formation of [Ru(C<sub>3</sub>H<sub>6</sub>NO<sub>2</sub>)(H<sub>2</sub>O)<sub>4</sub>]²⁺ and 2 H<sub>2</sub>O from [Ru(H<sub>2</sub>O)<sub>6</sub>]³⁺ and C<sub>3</sub>H<sub>6</sub>NO<sub>2</sub>⁻ in aqueous solution, ligand, in any protonation state: L-alaninate; r2SCAN-D4/SMD//B3LYP-D4 with no outer waters (remark: the same calculation in ωB97M-V/SMD missed its lab check; the method's mean absolute error on like measurements is 8.8 log units); log10 of the binding constant at 25 °C: 31.0
the aqueous equilibrium [TeF5(H2O)]⁻ + F⁻ ⇌ [TeF6]²⁻ + H2O; r2SCAN-D4/SMD//B3LYP-D4 with 12 explicit outer waters (remark: the same calculation in ωB97M-V/SMD missed its lab check; the method's mean absolute error on like measurements is 1.9 log units); log10 of the binding constant at 25 °C: -4.6
the aqueous equilibrium [In(H2O)6]³⁺ + C2H6O2 ⇌ [In(C2H6O2)(H2O)5]³⁺ + H2O, ligand, in any protonation state: ethylene glycol; ωB97M-V/C-PCM//B3LYP-D4 with no outer waters (remark: the same calculation in ωB97M-V/SMD missed its lab check); log10 of the binding constant at 25 °C: -0.3
formation of [Ce(C<sub>5</sub>H<sub>7</sub>O<sub>2</sub>)(H<sub>2</sub>O)<sub>6</sub>]²⁺ and 2 H<sub>2</sub>O from [Ce(H<sub>2</sub>O)<sub>8</sub>]³⁺ and C<sub>5</sub>H<sub>7</sub>O<sub>2</sub>⁻ in aqueous solution, ligand, in any protonation state: acetylacetonate; ωB97M-V/SMD//B3LYP-D4 with 12 explicit outer waters (remark: this method missed its lab check; the method's mean absolute error on like measurements is 1.8 log units); log10 of the binding constant at 25 °C: 7.3; standard Gibbs energy of reaction at 25 °C: -41.9 kJ/mol
formation of [Co(C<sub>3</sub>H<sub>6</sub>NO<sub>3</sub>)(H<sub>2</sub>O)<sub>4</sub>]⁺ from [Co(H<sub>2</sub>O)<sub>6</sub>]²⁺ and C<sub>3</sub>H<sub>6</sub>NO<sub>3</sub>⁻ with release of 2 H<sub>2</sub>O in aqueous solution, ligand, in any protonation state: L-serinate; ωB97M-V/SMD//B3LYP-D4 with 12 explicit outer waters (remark: this method missed its lab check; the method's mean absolute error on like measurements is 1.8 log units); log10 of the binding constant at 25 °C: 9.5; standard Gibbs energy of reaction at 25 °C: -54.4 kJ/mol
binding of C<sub>2</sub>H<sub>8</sub>N<sub>2</sub> to [Ga(C<sub>2</sub>H<sub>8</sub>N<sub>2</sub>)(H<sub>2</sub>O)<sub>4</sub>]³⁺ in water to give [Ga(C<sub>2</sub>H<sub>8</sub>N<sub>2</sub>)<sub>2</sub>(H<sub>2</sub>O)<sub>2</sub>]³⁺ and 2 H<sub>2</sub>O, ligand, in any protonation state: ethylenediamine; r2SCAN-D4/SMD//B3LYP-D4 with no outer waters (remark: the same calculation in ωB97M-V/SMD missed its lab check; the method's mean absolute error on like measurements is 8.8 log units); log10 of the binding constant at 25 °C: 15.8
substitution of C<sub>2</sub>H<sub>3</sub>O<sub>2</sub>⁻ for H<sub>2</sub>O in aqueous [La(H<sub>2</sub>O)<sub>9</sub>]³⁺ to form [La(C<sub>2</sub>H<sub>3</sub>O<sub>2</sub>)(H<sub>2</sub>O)<sub>8</sub>]²⁺, ligand, in any protonation state: acetate; ωB97M-V/SMD//B3LYP-D4 with no outer waters (remark: this method missed its lab check; the method's mean absolute error on like measurements is 8.1 log units); log10 of the binding constant at 25 °C: 5.6; standard Gibbs energy of reaction at 25 °C: -31.9 kJ/mol
[Al(H<sub>2</sub>O)<sub>6</sub>]³⁺ + C<sub>6</sub>H<sub>15</sub>NO<sub>3</sub> ⇌ [Al(C<sub>6</sub>H<sub>16</sub>NO<sub>3</sub>)(OH)(H<sub>2</sub>O)<sub>4</sub>]³⁺ + H<sub>2</sub>O in water, ligand, in any protonation state: triethanolamine; ωB97M-V/SMD//B3LYP-D4 with 12 explicit outer waters (remark: this method missed its lab check; the method's mean absolute error on like measurements is 1.8 log units); log10 of the binding constant at 25 °C: 4.4; standard Gibbs energy of reaction at 25 °C: -24.9 kJ/mol
aqueous complexation reaction Au(H<sub>2</sub>O)<sub>2</sub>⁺ + C<sub>3</sub>H<sub>3</sub>N<sub>2</sub>⁻ = Au(C<sub>3</sub>H<sub>4</sub>N<sub>2</sub>)(OH)⁰ + H<sub>2</sub>O, ligand, in any protonation state: pyrazole; ωB97M-V/SMD//B3LYP-D4 with 12 explicit outer waters plus a DLPNO-CCSD(T) correction found without them (remark: the same calculation in ωB97M-V/SMD missed its lab check; the method's mean absolute error on like measurements is 2.3 log units); log10 of the binding constant at 25 °C: 19.2
the aqueous equilibrium [Ce(C2O4)(H2O)6]⁺ + C2O4²⁻ ⇌ [Ce(C2O4)2(H2O)4]⁻ + 2 H2O, ligand, in any protonation state: oxalate; PBE0-D3(BJ)/SMD//B3LYP-D4 with no outer waters (remark: the same calculation in ωB97M-V/SMD missed its lab check; the method's mean absolute error on like measurements is 8.8 log units); log10 of the binding constant at 25 °C: 10.1
the aqueous equilibrium [Zn(H2O)6]²⁺ + C2H4NO2⁻ ⇌ [Zn(C2H4NO2)(H2O)4]⁺ + 2 H2O, ligand, in any protonation state: glycinate; PBE0-D3(BJ)/SMD//B3LYP-D4 with 12 explicit outer waters (remark: the same calculation in ωB97M-V/SMD missed its lab check; the method's mean absolute error on like measurements is 2.2 log units); log10 of the binding constant at 25 °C: 8.6
reaction [RuF5(H2O)]²⁻ + F⁻ ⇌ [RuF6]³⁻ + H2O in aqueous solution; ωB97M-V/C-PCM//B3LYP-D4 with no outer waters (remark: the same calculation in ωB97M-V/SMD missed its lab check); log10 of the binding constant at 25 °C: 4.1
[Cu(H<sub>2</sub>O)<sub>6</sub>]²⁺(aq) + CH<sub>4</sub>N<sub>2</sub>O(aq) ⇌ [Cu(CH<sub>4</sub>N<sub>2</sub>O)(H<sub>2</sub>O)<sub>5</sub>]²⁺(aq) + H<sub>2</sub>O, ligand, in any protonation state: urea; ωB97M-V/SMD//B3LYP-D4 with no outer waters (remark: this method missed its lab check; the method's mean absolute error on like measurements is 8.1 log units); log10 of the binding constant at 25 °C: 2.5; standard Gibbs energy of reaction at 25 °C: -14.2 kJ/mol
the aqueous equilibrium [Mn(NH3)2(H2O)4]²⁺ + NH3 ⇌ [Mn(NH3)3(H2O)3]²⁺ + H2O; ωB97M-V/SMD//B3LYP-D4 with 12 explicit outer waters (remark: this method missed its lab check; the method's mean absolute error on like measurements is 1.8 log units); log10 of the binding constant at 25 °C: 2.7; standard Gibbs energy of reaction at 25 °C: -15.6 kJ/mol
the aqueous equilibrium [Cu(H2O)6]²⁺ + C2H2N3⁻ ⇌ [Cu(C2H2N3)(H2O)5]⁺ + H2O, ligand, in any protonation state: 1,2,4-triazole; r2SCAN-D4/SMD//B3LYP-D4 with no outer waters (remark: the same calculation in ωB97M-V/SMD missed its lab check; the method's mean absolute error on like measurements is 8.8 log units); log10 of the binding constant at 25 °C: 14.6
displacement of one H<sub>2</sub>O from [Co(H<sub>2</sub>O)<sub>6</sub>]²⁺(aq) by C<sub>4</sub>H<sub>2</sub>O<sub>4</sub>²⁻(aq) to form [Co(C<sub>4</sub>H<sub>2</sub>O<sub>4</sub>)(H<sub>2</sub>O)<sub>5</sub>](aq), ligand, in any protonation state: maleate; r2SCAN-D4/SMD//B3LYP-D4 with no outer waters (remark: the same calculation in ωB97M-V/SMD missed its lab check; the method's mean absolute error on like measurements is 8.8 log units); log10 of the binding constant at 25 °C: 12.6
formation of [Zn(C<sub>3</sub>H<sub>4</sub>N<sub>2</sub>)(OH)(H<sub>2</sub>O)<sub>3</sub>]⁺ from [Zn(H<sub>2</sub>O)<sub>6</sub>]²⁺ and C<sub>3</sub>H<sub>3</sub>N<sub>2</sub>⁻ with release of 2 H<sub>2</sub>O in aqueous solution, ligand, in any protonation state: pyrazole; r2SCAN-D4/SMD//B3LYP-D4 with 12 explicit outer waters (remark: the same calculation in ωB97M-V/SMD missed its lab check; the method's mean absolute error on like measurements is 1.9 log units); log10 of the binding constant at 25 °C: 8.8
the aqueous equilibrium [Fe(H2O)6]²⁺ + C2H3N3 ⇌ [Fe(C2H3N3)(H2O)5]²⁺ + H2O, ligand, in any protonation state: 1,2,4-triazole; PBE0-D3(BJ)/SMD//B3LYP-D4 with no outer waters (remark: the same calculation in ωB97M-V/SMD missed its lab check; the method's mean absolute error on like measurements is 8.8 log units); log10 of the binding constant at 25 °C: 2.1
solution-phase equilibrium C<sub>3</sub>H<sub>3</sub>N<sub>2</sub>⁻ + [Pt(H<sub>2</sub>O)<sub>4</sub>]²⁺ ⇌ [Pt(C<sub>3</sub>H<sub>4</sub>N<sub>2</sub>)(OH)(H<sub>2</sub>O)<sub>2</sub>]⁺ + H<sub>2</sub>O (solvent: water), ligand, in any protonation state: pyrazole; r2SCAN-D4/SMD//B3LYP-D4 with no outer waters (remark: the same calculation in ωB97M-V/SMD missed its lab check; the method's mean absolute error on like measurements is 8.8 log units); log10 of the binding constant at 25 °C: 36.8
reaction [Ni(C<sub>2</sub>H<sub>7</sub>NO)(H<sub>2</sub>O)<sub>4</sub>]²⁺ + C<sub>2</sub>H<sub>7</sub>NO ⇌ [Ni(C<sub>2</sub>H<sub>7</sub>NO)<sub>2</sub>(H<sub>2</sub>O)<sub>2</sub>]²⁺ + 2 H<sub>2</sub>O in aqueous solution, ligand, in any protonation state: ethanolamine; LC-ωPBE-D3(BJ)/SMD//B3LYP-D4 with no outer waters (remark: the same calculation in ωB97M-V/SMD missed its lab check; the method's mean absolute error on like measurements is 8.8 log units); log10 of the binding constant at 25 °C: 7.9
[ScF<sub>2</sub>(H<sub>2</sub>O)<sub>4</sub>]⁺(aq) + F⁻(aq) ⇌ [ScF<sub>3</sub>(H<sub>2</sub>O)<sub>3</sub>](aq) + H<sub>2</sub>O; ωB97M-V/SMD//B3LYP-D4 with 12 explicit outer waters (remark: this method missed its lab check; the method's mean absolute error on like measurements is 1.8 log units); log10 of the binding constant at 25 °C: 1.4; standard Gibbs energy of reaction at 25 °C: -8.2 kJ/mol
aqueous equilibrium [In(H2O)6]³⁺ + CN⁻ ⇌ [In(CN)(H2O)6]²⁺, ligand, in any protonation state: cyanide; ωB97M-V/SMD//B3LYP-D4 with 12 explicit outer waters plus a DLPNO-CCSD(T) correction found without them (remark: the same calculation in ωB97M-V/SMD missed its lab check; the method's mean absolute error on like measurements is 2.3 log units); log10 of the binding constant at 25 °C: 6.4
complexation equilibrium [NiF<sub>3</sub>(H<sub>2</sub>O)<sub>3</sub>]⁻(aq) + F⁻(aq) ⇌ [NiF<sub>4</sub>(H<sub>2</sub>O)<sub>2</sub>]²⁻(aq) + H<sub>2</sub>O; PBE0-D3(BJ)/SMD//B3LYP-D4 with no outer waters (remark: the same calculation in ωB97M-V/SMD missed its lab check; the method's mean absolute error on like measurements is 8.8 log units; a species may have a lower form); log10 of the binding constant at 25 °C: 6.2
solution-phase equilibrium CH<sub>3</sub>S⁻ + [Co(H<sub>2</sub>O)<sub>6</sub>]²⁺ ⇌ [Co(CH<sub>3</sub>S)(H<sub>2</sub>O)<sub>5</sub>]⁺ + H<sub>2</sub>O (solvent: water), ligand, in any protonation state: methanethiolate; ωB97M-V/SMD//B3LYP-D4 with no outer waters (remark: this method missed its lab check; the method's mean absolute error on like measurements is 8.1 log units); log10 of the binding constant at 25 °C: 13.4; standard Gibbs energy of reaction at 25 °C: -76.5 kJ/mol
solution-phase equilibrium HO<sub>2</sub>⁻ + [Ni(H<sub>2</sub>O)<sub>6</sub>]²⁺ ⇌ [Ni(HO<sub>2</sub>)(H<sub>2</sub>O)<sub>5</sub>]⁺ + H<sub>2</sub>O (solvent: water), ligand, in any protonation state: peroxide; PBE0-D3(BJ)/SMD//B3LYP-D4 with 12 explicit outer waters (remark: the same calculation in ωB97M-V/SMD missed its lab check; the method's mean absolute error on like measurements is 2.2 log units); log10 of the binding constant at 25 °C: 5.6
[Pt(H<sub>2</sub>O)<sub>4</sub>]²⁺(aq) + NH<sub>2</sub>OH(aq) ⇌ [Pt(NH<sub>2</sub>OH)(H<sub>2</sub>O)<sub>3</sub>]²⁺(aq) + H<sub>2</sub>O, ligand, in any protonation state: hydroxylamine; ωB97M-V/C-PCM//B3LYP-D4 with no outer waters (remark: the same calculation in ωB97M-V/SMD missed its lab check); log10 of the binding constant at 25 °C: 14.7
solution-phase equilibrium C<sub>2</sub>H<sub>3</sub>O<sub>2</sub>⁻ + [Pt(H<sub>2</sub>O)<sub>4</sub>]²⁺ ⇌ [Pt(C<sub>2</sub>H<sub>3</sub>O<sub>2</sub>)(H<sub>2</sub>O)<sub>3</sub>]⁺ + H<sub>2</sub>O (solvent: water), ligand, in any protonation state: acetate; r2SCAN-D4/SMD//B3LYP-D4 with no outer waters (remark: the same calculation in ωB97M-V/SMD missed its lab check; the method's mean absolute error on like measurements is 8.8 log units); log10 of the binding constant at 25 °C: 18.0
solution-phase equilibrium C<sub>2</sub>H<sub>3</sub>N<sub>4</sub>⁻ + [Ni(H<sub>2</sub>O)<sub>6</sub>]²⁺ ⇌ [Ni(C<sub>2</sub>H<sub>4</sub>N<sub>4</sub>)(OH)(H<sub>2</sub>O)<sub>4</sub>]⁺ + H<sub>2</sub>O (solvent: water), ligand, in any protonation state: 3-amino-1,2,4-triazole; PBE0-D3(BJ)/SMD//B3LYP-D4 with 12 explicit outer waters (remark: the same calculation in ωB97M-V/SMD missed its lab check; the method's mean absolute error on like measurements is 2.2 log units); log10 of the binding constant at 25 °C: 7.6
solution-phase equilibrium H<sub>2</sub>PO<sub>4</sub>⁻ + [Ru(H<sub>2</sub>PO<sub>4</sub>)(H<sub>2</sub>O)<sub>5</sub>]²⁺ ⇌ [Ru(H<sub>2</sub>PO<sub>4</sub>)<sub>2</sub>(H<sub>2</sub>O)<sub>4</sub>]⁺ + H<sub>2</sub>O (solvent: water), ligand, in any protonation state: phosphate; r2SCAN-D4/SMD//B3LYP-D4 with no outer waters (remark: the same calculation in ωB97M-V/SMD missed its lab check; the method's mean absolute error on like measurements is 8.8 log units); log10 of the binding constant at 25 °C: 12.4
solution-phase equilibrium NO<sub>3</sub>⁻ + [Hg(H<sub>2</sub>O)<sub>6</sub>]²⁺ ⇌ [Hg(NO<sub>3</sub>)(H<sub>2</sub>O)<sub>5</sub>]⁺ + H<sub>2</sub>O (solvent: water), ligand, in any protonation state: nitrate; r2SCAN-D4/SMD//B3LYP-D4 with no outer waters (remark: the same calculation in ωB97M-V/SMD missed its lab check; the method's mean absolute error on like measurements is 8.8 log units); log10 of the binding constant at 25 °C: 2.0
the aqueous equilibrium [Pd(H2O)4]²⁺ + NH2OH ⇌ [Pd(NH2OH)(H2O)3]²⁺ + H2O, ligand, in any protonation state: hydroxylamine; PBE0-D3(BJ)/SMD//B3LYP-D4 with no outer waters (remark: the same calculation in ωB97M-V/SMD missed its lab check; the method's mean absolute error on like measurements is 8.8 log units); log10 of the binding constant at 25 °C: 13.5
the aqueous equilibrium [Ni(H2O)6]²⁺ + C6H15NO3 ⇌ [Ni(C6H15NO3)(H2O)2]²⁺ + 4 H2O, ligand, in any protonation state: triethanolamine; r2SCAN-D4/SMD//B3LYP-D4 with 12 explicit outer waters (remark: the same calculation in ωB97M-V/SMD missed its lab check; the method's mean absolute error on like measurements is 1.9 log units); log10 of the binding constant at 25 °C: 10.2